Calculated properties

1. α-cristobalite SiO₂(101) slab bearing 4.9 single silanols (≡Si-OH) per square nanometer of surface, band of the Si-O stretch of OH bonded to Si (mixed with the bend of OH bonded to Si; motion of the slab's own bonds; the lower in wavenumber of 2 such; 3 modes per cell) at the reacting site after the step O-MoOCl3* + H → O-MoOCl2* + HCl (earlier: MoOCl4 binds at O-H and loses Cl as HCl), 1.6 nm² cell: rev-vdW-DF2 (remark: such values missed their lab check in r2SCAN+rVV10; the product may have lower forms) intensity-weighted mean harmonic frequency 873 cm⁻¹
2. reaction of AlH(CH₃)(OH) with H₂O to form AlH(OH)₂ and CH₄ in the gas phase: CCSD(T)//ωB97X-D3(BJ) (remark: the same calculation in ωB97M-V missed its lab check on activation energies) singlet TS enthalpy relative to isolated reactants (T = 298 K) -3.8 kJ/mol
3. amorphous InGaZnO₄ with 6.9 × 10¹⁴ OH groups/cm², reaction O-H* + Sn(OMe)4 → O-Sn(OMe)3* + MeOH (first ligand exchange), 1.16 nm² cell: r2SCAN+rVV10 (remark: one patch of a glass that a learned potential made) E_HOMO − E_vac of the slab after the reaction step with any gaseous product removed -5.66 eV, slab LUMO energy relative to vacuum after the reaction step (any gaseous product removed) -3.83 eV, change in slab dipole per cell along the outward normal from before to after the step, once any volatile product has left 0.11 e Å
4. thermal ALD of NiAl on Al-terminated NiAl(100) from Ni(dmap)2, then AlCl3, then H2, doses: 10 Pa for 2 s then 100 Pa for 10 s then 100 Pa for 10 s, with 5 s purges, dmap: 1-dimethylamino-2-propoxide: a mean-field microkinetic model on optB88-vdW//rev-vdW-DF2 (worse than guessing on published processes) (remark: this model missed its lab check; growth from the precursor alone may be false; the precursor already loosens a ligand as it lands; the model has no sink for the precursor's carbon, so any that stays limits growth; saturation is unsure, as dense layers rebuild the surface; unlimited, CVD-like growth from an endless supply of gas, off the film's composition; not yet steady) net GPC (Al, 400 °C) 1.0 atoms/nm², net GPC (Ni, 400 °C) 28000 atoms/nm²